Computed values

splitting of the silicon model compound SiH(SiH3)2-SiH3 at the Si-Si bond by HF in water, microsolvated with 1 extra H2O, 1 mol·L⁻¹ etchant, associative (via adduct) by PBE0-D3(BJ)/SMD//B3LYP-D4 (remark: this method missed its lab check; the change with temperature is unreliable) -> log10 of the pseudo-first-order Eyring rate constant per bond in s⁻¹ at 80 °C and 1 mol/L etchant -12.5
complex formed between Al(C2H5)3 and CF3 prior to the gas-phase abstraction yielding Al(CH3CH)(C2H5)2 and CHF3, doublet state by r2SCAN-D4//ωB97X-D3(BJ) (remark: not checked against measurements) -> relative enthalpy ΔH at 298 K (isolated reactants taken as zero) -84.0 kJ/mol
W on Si's site near the interface of SiO2 on Si(001) (model 3), 1.4 Å from interface 2 in a-SiO2, coordinated by 4 O by HSE06 (remark: one site in one model; one charge is only metastable; a lower electronic state wasn't relaxed; not converged with the cell's size; this method missed its lab check) -> (+2/+1) charge transition level above the Si VBM -0.75 eV, (+2/+1) charge transition level below the CBM of Si 1.88 eV, trap energy E_T − E_V for the +2/+1 transition, with respect to the a-SiO2 valence band 3.31 eV, trap depth below the conduction band of amorphous SiO2, +2/+1 transition 4.17 eV
MoO2Br2* → MoO2Br* + Br* on Mo-precovered, Si-terminated tetragonal MoSi2(112) (19.4 Mo/nm²), cell cross-section 1.24 nm^2 by RPBE//rev-vdW-DF2 (remark: the surface itself rearranges; the layer rearranges into a lower form than its reference; only an estimate, as no saddle converged; the clean surface's value is doubtful) -> transition-state destabilization relative to the clean surface, both energies referenced to the gas (positive = less stable) -4.17 eV
O monovacancy near the interface of Al2O3-capped, As-terminated In0.5Ga0.5As(001), 1.8 Å deep in a-Al2O3 from interface 1 (top As-terminated (001) surface of In0.5Ga0.5As), 4-fold Al-coordinated site by HSE06 (remark: one site in one model; one charge is only metastable; the glass itself may hold the carrier; this method missed its lab check) -> vertical charge transition level above the In0.5Ga0.5As VBM (charge -2 → -1) 0.37 eV, Franck-Condon shift in the final state of the -2 → -1 charge transition 0.53 eV, ΔQ (-1/-2) 4.1 amu^½ Å
β-silicon nitride, Ge dopant on a Si site neighboring a P dopant on a Si site, M_tot = 1 μ_B at q = -2, M_tot = 0 μ_B at q = -3 by HSE06 (remark: it has rearranged away from the named sites; one charge is never the lowest (negative U); the pair isn't bound at some charges; such energies were too low in their lab check) -> vertical optical ionization energy, electron to the conduction band, initial charge state -3 2.47 eV, vertical optical emission energy, defect to valence band, charge -3 before capture 3.30 eV
a-SiO2 between two TiN(001) contacts (1.7 extra O/nm²), O atom (bonded to 1 Si at 1.62 Å and 1 La at 2.20 Å with an angle of 149°; bonded to the added La; 3.7 Å into the amorphous SiO2 from the electrode's outer plane) at La on Si's site (2.9 Å into the amorphous SiO2 from the electrode's outer plane) in a stack by PBEsol ΔSCF on r2SCAN geometries (remark: atoms' shifts narrowly missed their lab check; one small model of the interface; atoms move off their sites) -> O 1s binding energy shift with respect to the same atom without the defect -1.89 eV, initial-state term of ΔE_B(O 1s) relative to the same atom in the defect-free model -1.15 eV, final-state term of ΔE_B(O 1s) relative to the same atom in the defect-free model -0.74 eV
the gas-phase protolysis Ru(CH3)Cp(CO)2 + CH3OH → Ru(CH3O)(CH3)(CO)2 + CpH by ωB97X-D3(BJ) -> entropy change of the reaction at 298 K and 1 bar 27.5 J/(mol K), reaction zero-point energy change ΔE_ZPE -4.0 kJ/mol
a-InGaZnO4 model prepared by cooling at 270 K/ps, O atom (neighbours Ga at 1.86 Å (which has 5 O), Ga at 1.86 Å (3 O), Ga at 2.16 Å (5 O); 3.13 Å from the defect) at an O vacancy (charge 0; the missing O was bonded to 1 In and 2 Ga; nearest metals Ga at 1.4 Å, Ga at 1.5 Å, In at 2.3 Å, In at 3.3 Å and In at 3.7 Å) by LAK with a full core hole on r2SCAN geometries (remark: such values missed their lab check; a learned potential made the glass; includes a lasting rearrangement of the glass) -> ΔE_onset (O K-edge XAS, relative to the same atom without the defect) -0.05 eV, ΔE_centroid (O K-edge XAS, relative to the same atom without the defect) 0.07 eV
polar orthorhombic (Pca21) Hf0.5Zr0.5O2 with La on 6.25% of the cation sites and W on 3.12% of the cation sites, cell relaxed to zero stress, single Zr15Hf14La2WO64 SQS, all units switched together through Pbcm, oxygen penetrating the cation planes by r2SCAN (remark: not checked against measurements) -> activation barrier for ferroelectric switching 151.9 meV per formula unit, energy offset of the reversed-polarization state from the starting state, without dopant migration 4.6 meV per formula unit, P_sp (half the switching charge along c) 69.5 μC/cm²
wurtzite aluminum nitride (P63mc), Y dopant on an Al site neighboring interstitial N, charge +2, spin 1/2, about C1 symmetry, nucleus: Al with 5 N at 1.86 to 2.14 Å and 2 Al at 2.61 to 2.62 Å, 1.88 Å from the atom with the most spin by PBEsol on HSE06 geometries -> e²qQ/h of ²⁷Al 10.2 MHz, Voronoi atomic spin population ρ 0.013 electrons
monoclinic hafnia (P21/c), Ca dopant on a Hf site neighboring a N dopant on an O site, charge +2, spin 1/2, on the O site with 3 Hf at a mean 2.08 Å, about C1 symmetry, nucleus: O with 3 Hf at 2.05 to 2.12 Å, 2.59 Å from the atom with the most spin by r2SCAN on HSE06 geometries (remark: in a test radical the isotropic part was over 25% off the all-electron value) -> ¹⁷O Fermi contact term -5.55 MHz, ¹⁷O anisotropic HFCC A_aniso (A∥ = A_iso + 2A_aniso) -4.23 MHz
monoclinic ZrO2 (P21/c), Cl on O's site next to interstitial H, charge +1, spin 1/2, on the O site with 3 Zr at a mean 2.09 Å, about C1 symmetry, nucleus: Zr with 7 O at 2.05 to 2.29 Å, 3.17 Å from the atom with the most spin by r2SCAN on HSE06 geometries (remark: not checked against measurements; this charge is never the stable one) -> ⁹¹Zr nuclear quadrupole coupling constant (NQCC) -9.76 MHz
reaction Mo(C6H6)(CO)3* + O* → Mo(cyclo[CCHCHCHCHCH])(CO)3* + OH* on Mo(110) precovered with 9.1 O per nm², cell cross-section 1.75 nm^2 by rev-vdW-DF2 (remark: this method missed its lab check on clean surfaces' barriers; the barrier may be far too high, as the path may not begin at the reactant's lowest pose) -> activation barrier from reactants adsorbed at infinite separation 2.88 eV
tungsten (Im-3m), ordered alloy with Pd substituting for 1 of 16 W atoms, W15Pd cell in Pm-3m, no net charge, uniaxial-stress tension in [100], other stress components zero by r2SCAN -> E_strain at tensile strain ε = 1% 1.7 meV/atom, E_strain at tensile strain ε = 2.5% 10.4 meV/atom, E_strain at tensile strain ε = 5% 38.7 meV/atom, E_strain at tensile strain ε = 7.5% 80.4 meV/atom, E_strain at tensile strain ε = 10% 130.7 meV/atom, E_strain at tensile strain ε = 12.5% 184.6 meV/atom
a-InGaZnO (In:Ga:Zn = 4:1:1), O atom (bonded to 3 In and 1 Zn; 3.46 Å from the defect) at an O vacancy with one H 3.6 Å away (charge -1; as H on metal; the missing O was bonded to 2 In, 1 Ga and 1 Zn; the metals nearest to the vacant site are Zn at 1.8 Å, In at 1.8 Å, Zn at 2.5 Å, In at 2.7 Å and In at 3.5 Å) by r2SCAN (remark: such values missed their lab check; a learned potential made the glass; it may ionize in a larger cell; metals trap two of the electrons, and in HSE06 such forms are almost never as stable as charge +1) -> C_Q (e²qQ/h) of ¹⁷O 2.43 MHz, asymmetry parameter of the nuclear quadrupole interaction 0.67
alpha-aluminum oxide, Zr dopant on an Al site, M_tot = 1 μ_B at q = 0, M_tot = 2 μ_B at q = -1 by HSE06 -> (-/0) level relative to the valence band maximum 7.37 eV, (-/0) level's depth below the conduction band minimum 0.75 eV
In-Ga-O in the amorphous phase (In:Ga at. ratio 3:1), O atom (bonded to 4 In; 2.71 Å from the defect) at interstitial H (charge +1; as a hydroxyl; nearest metals In at 2.4 Å, In at 2.4 Å, In at 2.8 Å, In at 2.9 Å and In at 2.9 Å) by r2SCAN (remark: not checked against measurements; a learned potential made the glass; without the cell's charged background, about 0.2 eV higher per unit of positive charge; with the core hole its sign may differ) -> initial-state O 1s core-level binding energy shift relative to the O average in the defect-free film 0.32 eV, initial-state oxygen 1s core-electron binding energy minus that of the same atom without the defect 0.41 eV
cubic yttria (Ia-3), Ni dopant on an Y site, 6-fold O-coordinated Y site, mean distance 2.28 Å, total magnetic moment 1 μB for q = +2 and 0 μB for q = +1, metastable configuration for q = +2 by HISS (remark: the same atoms are lower as another defect) -> ΔQ (+2/+1) 2.86 amu^½ Å, maximum atomic displacement between charge states +2 and +1 0.21 Å
the gas-phase dissociative electron attachment e⁻ + CrCp(CO)2(NO) → Cr(CO)2(NO)⁻ + Cp by ωB97M-V//ωB97X-D3(BJ) (remark: not checked against measurements; the double hybrid and the other functionals disagree; spin-contaminated) -> thermodynamic threshold energy at 0 K 2.79 eV
diamond cubic Si (Fd-3m), Au on Si's site next to interstitial vanadium (V, which isn't a vacancy), net spin 1 μB at charge +1 and 2 μB at charge 0 by HSE06 (remark: may be a broken-symmetry spin state) -> (0/+) level relative to the valence band maximum 0.28 eV, (0/+) level's depth below the conduction band minimum 0.86 eV
amorphous-phase Ta3N5, reaction Ta-N + CH3OH → Ta-OCH3 + H-N of one molecule with one Ta-N bond, one Ta–N bond (2.11 Å, chosen for a low saddle-point energy), Ta under attack 6-fold coordinated by N, leaving N 4-fold by Ta at 95°, 119° and 148° to the bond by r2SCAN+rVV10 (remark: a learned potential made the glass; other bonds change too) -> ZPE correction to the energy of the reactant complex (relative to the isolated molecule and pristine glass) 0.11 eV
platinum (Fm-3m), Si_Pt at the (111) intrinsic stacking fault by r2SCAN -> Q_Bader(Si), site nearest the fault plane 1.52 e
quartz (silicon dioxide) (P3221), Sn dopant on a Si site neighboring the Si vacancy, net magnetization 1 μB (q = -1), 0 μB (q = -2), metastable geometry for q = -2 by r2SCAN (remark: the same atoms are lower as another defect; it has rearranged away from the named sites; one vibration describes it poorly; such values missed their lab check) -> Huang–Rhys factor in charge state -1, starting from the geometry of charge state -2 32, effective phonon energy ħΩ in charge state -1, along the -1/-2 configuration coordinate 29 meV, Huang–Rhys factor in charge state -2, starting from the geometry of charge state -1 49, effective phonon energy ħΩ in charge state -2, along the -1/-2 configuration coordinate 33 meV, emission bandwidth at 0 K for electron capture by a center of charge -1 0.50 eV, PL FWHM (0 K, hole capture, initial charge -2) 0.49 eV